At the r²SCAN+rVV10 on rescaled rev-vdW-DF2 geometries level, outward migration of oxygen at the Rh(211) stepped surface (1.4 O nm⁻², initial state: lowest-energy site 2.15–4.3 Å deep, final state: lowest-energy site ≤ 2.15 Å deep) (remark: not checked against measurements; the slab may have a lower magnetic state; not the effective barrier, as the route passes a lower minimum that would trap the atom) shows an energy of the saddle point relative to the starting site (without zero-point energy) of 1.32 eV. At the r²SCAN with semicore states level, an O atom (bonded to 3 Ga at 1.82 to 1.99 Å) in a-InGaO (In:Ga = 1:5) (melt-quench model no. 6, without defects) (remark: such values missed their lab check; a learned potential made the glass) shows a quadrupole coupling C_Q of ¹⁷O of 5.39 MHz. According to DFT-PBEsol, Si on Zn's site next to a vacancy of Zn in zinc-blende ZnS (space group F-43m) (in the lowest form on its migration path) (remark: not checked against measurements) has a relaxation volume (charge 0) of -10.4 Å³. According to r²SCAN + T-matrix and Boltzmann transport, substitutional Fe on the Al site (Fe_Al) in sapphire (Al2O3) (charge state +1, 2 unpaired electrons, free-carrier scattering neglected, defect concentration 1 × 10²⁰ cm⁻³) (remark: this method missed its lab check on dopants that give free carriers; the defect's scattering is probably a little low; leaves out scattering by the defect's spin or reorientation; the change in the bonds probably reaches beyond the atoms calculated) has a mean phonon-defect scattering rate from the force-constant change alone (2 THz) of 0.12 ns⁻¹, a mean phonon-defect scattering rate from the force-constant change alone (3 THz) of 0.66 ns⁻¹, a mean phonon-defect scattering rate from the force-constant change alone (4 THz) of 2.3 ns⁻¹, a mean phonon-defect scattering rate from the force-constant change alone (6 THz) of 15 ns⁻¹, a mean phonon-defect scattering rate from the force-constant change alone (8 THz) of 38 ns⁻¹ and a mean phonon-defect scattering rate from the force-constant change alone (12 THz) of 72 ns⁻¹. According to rev-vdW-DF2, an ordered monolayer of the phosphonic acid C8H19O3P (R-PO(OH)2 → RPO3H* + ½ H2, R = octyl) on (111) face of bare platinum (packing density 5 molecules/nm², 1 per supercell) (remark: this kind of calculation missed its lab check; such tilts were far too large; includes a rearrangement of the surface) has a tilt of the tails from the surface normal of 33 degrees. According to PBEsol on rescaled r²SCAN geometries, an unsupported (101) film with a thickness of 2.96 nm, made of HfAl3 (space group I4/mmm) (Al3Ti-type (D022), 33 atomic planes, Al termination on both sides, truncated 0.90 Å above the next Al layer) (remark: partly reconstructed from the ideal cut) has a density of states at the Fermi level of 0.298 states/(eV atom). According to DFT (r2SCAN), the O atom (of those within 4 Å) whose 1s level changes most at an O vacancy holding one H (charge -1; with two electrons trapped on metals) in a-GaZnO (Ga:Zn = 1:5) (remark: such values missed their lab check; a learned potential made the glass; some sites may ionize in a larger cell; some sites aren't minima in HSE06; most sites are probably less stable than at charge +1) has a size of the quadrupole coupling C_Q of ¹⁷O (mean over the 7 sites where it's bonded to 4 Zn) of 2.01 MHz. According to binary-encounter-Bethe (BEB) theory on G0W0 levels//ωB97X-D3(BJ), gaseous SiH(OH)3 (name: trihydroxysilane) (remark: not checked against measurements) has an electron-impact ionization rate coefficient (Maxwellian electrons, kT = 2 eV) of 7.8e-17 m³/s, an electron-impact ionization rate coefficient (Maxwellian electrons, kT = 3 eV) of 9.2e-16 m³/s, an electron-impact ionization rate coefficient (Maxwellian electrons, kT = 5 eV) of 7.9e-15 m³/s and an electron-impact ionization rate coefficient (Maxwellian electrons, kT = 10 eV) of 5e-14 m³/s. According to DFT (r2SCAN), an O atom (bonded to 2 In and 1 Ga; 3.64 Å from the defect) at an O vacancy with one H 2.5 Å away (charge -1; as H on metal; the missing O was bonded to 4 In; the metals nearest to the vacant site are In at 1.9 Å, In at 2.0 Å, In at 2.0 Å, In at 2.4 Å and In at 3.7 Å) in amorphous phase of In-Ga-Zn-O with 4:1:1 cation stoichiometry (remark: not checked against measurements; a learned potential made the glass; the structure isn't a minimum in HSE06; it may ionize in a larger cell; metals trap two of the electrons, and in HSE06 such forms are almost never as stable as charge +1; includes a lasting rearrangement of the glass; without the cell's charged background, about 0.2 eV higher per unit of positive charge; with the core hole its sign may differ) has an initial-state O 1s binding-energy shift (relative to its element's mean in the defect-free film) of -0.28 eV and an initial-state O 1s binding-energy shift (relative to the same atom without the defect) of -0.04 eV. At the r²SCAN+rVV10 level, the 8-formula-unit perovskite BaTiO3 cell containing 1 Al and 1 Nb in place of Ti atoms (lowest-energy configuration found, zero stress, space group Cm, pseudocubic axes with a ≤ b ≤ c) (remark: not checked against measurements) shows a lattice constant a of 3.994 Å, a lattice constant b of 3.994 Å, a lattice constant c of 4.004 Å, a volume per formula unit of 63.85 Å³, a mean bond angle at the anions that join octahedra of 175.0 degrees and a largest deviation of a cell angle from 90° of 0.1 degrees. According to DD-r²SCAN, a Ti–H defect pair (Ti_Si–H_i) in 4H-SiC (minimum-energy configuration at every charge state) (remark: not checked against measurements) has a relaxation volume (charge +1, Fermi level at the valence band top) of 9.4 Å³, a relaxation volume (charge +1, Fermi level at the conduction band bottom) of 9.9 Å³, a slope of the formation energy with tensile biaxial strain in the (001) plane (charge +1, Fermi level at the valence band top) of -342 meV/%, a slope of the formation energy with tensile strain under uniaxial stress along [100] (charge +1, Fermi level at the valence band top, minimum over orientations) of -139 meV/% and a slope of the formation energy with tensile strain under uniaxial stress along [100] (charge +1, Fermi level at the valence band top, maximum over orientations) of -135 meV/%. At the transition-state theory with Eckart tunneling on r²SCAN-D4//ωB97X-D3(BJ) level, the abstraction Ti(CH3)Cl3(g) + H(g) → Ti(CH2)Cl3(g) + H2(g) (remark: not checked against measurements) shows a log10 of the rate constant in cm³ molecule⁻¹ s⁻¹ (100 °C, high-pressure limit) of -10.6, a log10 of the rate constant in cm³ molecule⁻¹ s⁻¹ (200 °C, high-pressure limit) of -10.6, a log10 of the rate constant in cm³ molecule⁻¹ s⁻¹ (300 °C, high-pressure limit) of -10.5 and a log10 of the rate constant in cm³ molecule⁻¹ s⁻¹ (400 °C, high-pressure limit) of -10.4. According to PBEsol on rescaled r²SCAN geometries, B at a vacancy trap on the N sublattice of Ta4N5 (space group I4/m) (lowest in energy of the symmetry-distinct N sites) (remark: not checked against measurements) has a log10 of the vacancies per host atom needed to trap half of the B (100 °C) of -42.8, a log10 of the vacancies per host atom needed to trap half of the B (400 °C) of -23.7 and a log10 of the vacancies per host atom needed to trap half of the B (800 °C) of -14.8. At the DFT (r2SCAN) level, Y-doped polar orthorhombic HfO2 (Pca2₁) with Y on 12.5% of cation sites and charge-compensating vacancies on 3.12% of O sites (single-domain (001) epitaxial film at -2% in-plane biaxial strain, single Hf28Y4O62 SQS, 1 ∥ long axis, 3 ∥ polarization defined relative to the fluorite phase) (remark: not checked against measurements) shows an elastic constant C11 of 392 GPa, an elastic constant C22 of 401 GPa, an elastic constant C33 of 424 GPa, an elastic constant C23 of 152 GPa, an elastic constant C13 of 132 GPa and an elastic constant C12 of 188 GPa. At the r²SCAN+rVV10 level, a single In adatom on suspended single-layer 1H-MoS2 containing one S vacancy in its upper face, at 6% biaxial tension (remark: not checked against measurements; assumes that the spin changes freely) shows a barrier to pass through the sheet from where it lands (from above) of 3.31 eV and a barrier to pass through the sheet from where it lands (from below) of 3.00 eV. According to LAK on r²SCAN+rVV10 geometries, γ-InSe in space group R3m with P on 6.25% of its Se sites, N(P) = 1.1×10²¹ cm⁻³ (bulk van der Waals crystal, ordered neutral dopants on the site next to 3 In in the layer's lower half along z, lattice fixed at undoped-host r2SCAN+rVV10 values, 3m site, without spin-orbit coupling) (remark: not checked against measurements; another form is close in energy, and other methods may prefer it) has a dopant scattering potential for holes (rms matrix element times cell volume, between states 0.37 Å⁻¹ apart and 0.61 eV from the band edge) of 220 eV Å³. At the ωB97M-V/SMD//B3LYP-D4 level, the formation of SiBr(OH)2(SiH3) and SiH3Br from Br2 and Si(OH)2(SiH3)2 in aqueous solution (1 molar in pure water, molecules treated as undissociated, explicit solvent omitted) (remark: checked against only a few measurements) shows a Gibbs energy of reaction at 25 °C of -309.0 kJ/mol and an electronic energy of reaction of -308.6 kJ/mol. At the RPBE level, Al at the coincidence interface of Ru(0001) with Ti(0001) (one solute atom per 1.01 nm², matched at 16:13 surface cells, rotated by 13.9°, Ti strained by 2.2% and 2.2%) (remark: the same calculation in r2SCAN missed its lab check; an idealized interface, with no sites tried inside the Ti; the conductor would break within itself first) shows a Rice-Wang change in the work of separation per solute atom (negative if embrittling) (solute on the Ru fracture surface) of -0.63 eV. According to HSE06 on r²SCAN+rVV10 geometries, wurtzite MgO alloyed with Zn, 2 Zn for Mg in 16 formula units (single quasi-random supercell, zero stress) (remark: not checked against measurements; the wurtzite cell's phonons weren't tested) has an energy relative to the rock-salt phase of 76.0 meV per formula unit. At the RPBE+D4 level, diffusion of the interstitial N in bulk NiAl (remark: the same calculation in r2SCAN missed its lab check) shows a migration barrier of 0.48 eV. At the PBEsol ΔSCF on r²SCAN+rVV10 geometries level, an As atom (bonded to 3 H, and to Ga of the surface) of intact adsorbed AsH3 on bare GaAs (110) substrate (adsorbed at an areal density of 0.74/nm²) (remark: its lab check passed, but had no case like this; its calibration, in a metal, may not carry over) shows a core-level As 3d5/2 binding energy (from the vacuum level of the adsorbate-free surface, calibrated to one measured line) of 47.98 eV. According to ωB97X-V, the first-order saddle point on the gas-phase ligand-exchange pathway from ReCl5 + BH3 to ReHCl4 + BH2Cl (elementary step 2/2, S = 1 spin surface) has a magnitude of the imaginary frequency of 84 cm-1, a total Hirshfeld charge on the first reactant's atoms of -0.04 e and a net spin population on the first reactant's atoms of 2.01. At the DFT (r2SCAN) level, vacancy-mediated Rh diffusion in HfN (space group Fm-3m) (N-site species + V_N pair, chemical-potential range cut off by elemental precipitation or spontaneous vacancies, stability against other compounds not imposed) (remark: this method missed its lab check; diffusion in real samples may be far faster) shows an activation energy of diffusion with equilibrium vacancies (Hf-rich) of 3.25 eV and an activation energy of diffusion with equilibrium vacancies (N-rich) of 4.13 eV. According to hybrid DFT (HSE06), a Ga–Hf defect pair (Ga_Al–Hf_Al) in wurtzite AlN (space group P63mc) (minimum-energy configuration at every charge state) (remark: not checked against measurements) has a change in formation energy at a hydrostatic volume change of -1.5% (charge -1, Fermi level at the valence band top) of 327 meV, a change in formation energy at a hydrostatic volume change of +1.5% (charge -1, Fermi level at the valence band top) of -322 meV, a change in formation energy at -2% biaxial strain in the (001) plane (charge -1, Fermi level at the valence band top) of 770 meV, a change in formation energy at +2% biaxial strain in the (001) plane (charge -1, Fermi level at the valence band top) of -826 meV, a change in formation energy at -1% strain under uniaxial stress along [100] in the most favourable orientation (charge -1, Fermi level at the valence band top) of 133 meV and a change in formation energy at +1% strain under uniaxial stress along [100] in the most favourable orientation (charge -1, Fermi level at the valence band top) of -163 meV. At the DFT (r2SCAN) level, a (311)-oriented surface of Ru (space group Fm-3m) (16.0 Å thick slab, relaxed (1×1) surface, cleaved between atomic layers 1.14 Å apart, Ru atom 2.11 Å below the topmost atom) (remark: r2SCAN probably overstates the clean faces' magnetism) shows an outward displacement from the bulk site of 0.01 Å, a lateral displacement from the bulk site of 0.01 Å, a Bader charge of 0.05 e and a shortest Ru-Ru distance of 2.54 Å. According to ωB97X-D3(BJ), the product-side complex on the gas-phase ligand-exchange pathway from NbHF4 + SiH4 to NbH2F3 + SiH3F (in the singlet electronic state) has a Si-F distance (bond that the reaction forms) of 1.65 Å and a Si-F Mayer bond order (bond that the reaction forms) of 0.86. According to PBEsol at r²SCAN's lattice, La on Zr's site next to P on Si's site in ZrSiO4 (space group I41/amd) (charge -2, C1 symmetry, atom: the defect's P, with 3 O and 1 Si as neighbours) has a single-atom (Einstein) wavenumber (stiffest axis, with all other atoms held) of 719 cm-1. According to PBEsol on rescaled r²SCAN geometries, an unsupported (110) film with a thickness of 0.29 nm, made of Ta2Si (space group I4/mcm) (3 atomic planes, Ta termination top and bottom, bulk-truncated d12(Ta–Si) = 0.75 Å, 300 K, I ∥ [001]) (remark: not checked against measurements; the relaxation wasn't fully converged; functionals differ widely on its moments) has a ballistic conductance per width (Fermi level shifted by -0.2 eV) of 4.42 G₀/nm, a ballistic conductance per width (Fermi level shifted by -0.1 eV) of 4.37 G₀/nm, a ballistic conductance per width (Fermi level shifted by +0.1 eV) of 3.94 G₀/nm and a ballistic conductance per width (Fermi level shifted by +0.2 eV) of 3.32 G₀/nm. At the HSE06 ΔSCF on r²SCAN+rVV10 geometries level, a surface Zn atom (bonded to 3 O, and to Br of the adsorbate; 1.1 Å below the adsorbate-free surface's top heavy atom; one of 2 alike) beside the adsorbed product of the step O-H* + SnBr4 → O-SnBr3* + HBr on hydroxylated (0001) surface of wurtzite ZnO with 5.6 bridging OH groups per nm² (adsorbed at an areal density of 0.92/nm²) (remark: its lab check passed, but had no case like this; the slab has an unscreened polarization field; the slab's own field lowers the top's lines by roughly 0.2 eV against the substrate's; the product may have lower forms) shows a core-level Zn 2p3/2 binding-energy shift (relative to the substrate's own line) of 0.51 eV. According to DFT-PBEsol, (Zn, W) co-doped monoclinic ZrO2 (P21/c) with 6.25% Zn and 6.25% W on the cation sites (σ = 0, single SQS configuration, Zr28Zn2W2O64) (remark: not checked against measurements) has a mean optical permittivity of 5.45. At the HSE06 ΔSCF on r²SCAN+rVV10 geometries level, a C atom (in CH2In; bonded to 2 H and In) of the adsorbed product of the step O-InMe2* → O-In(CH2)* + CH4 (earlier: InMe3 binds at O-H and loses Me as CH4) on α-cristobalite SiO2(101) surface with 4.9 single silanol groups per nm² (adsorbed at an areal density of 0.61/nm²) (remark: not checked against measurements; the product may have lower forms) shows a core-level C 1s binding-energy shift (relative to C bonded to 3 H and In in gaseous InMe3) of -0.97 eV. At the r²SCAN+rVV10 level, AlN (wurtzite), Zn content 16.7% and Zr content 16.7% of cation sites ((0001) film, +1% biaxial strain, Al32Zn8Zr8N48 SQS cell, homogeneous polarization switching via the h-BN-like structure) shows a volume per cation site (at the transition state) of 20.99 Å³, a c/a ratio (at the transition state) of 1.408 and a calculated band gap (at the transition state) of 0.96 eV.